Zr7TaPd16Ga8 in Fm-3m was studied in r2SCAN, where its V/N equals 16 A^3/atom. Al₄GdNi in Cmcm was studied in r2SCAN, where its V/N equals 17 A^3/atom. Rb₂S₄SnZn in I4̄ was studied in r2SCAN, where its V/N equals 28 A^3/atom. Within r²SCANh, Ag8Ge3SiSe4S8 in Cm is found to have a V/N of 23 A^3/atom. MgRh₃ in Imm2 was studied in PBEsol, where its V/N equals 14 A^3/atom. ordered K₁.₅Na₀.₅FeO₄ in P3̄m1 was studied in r²SCAN+U, where its V/N equals 15 A^3/atom. Within r2SCAN, In₂O₆SnZn in R3 is found to have a V/N of 12 A^3/atom. BaYCuS3 in Cmcm was studied in HSE06, where its V/N equals 23 A^3/atom.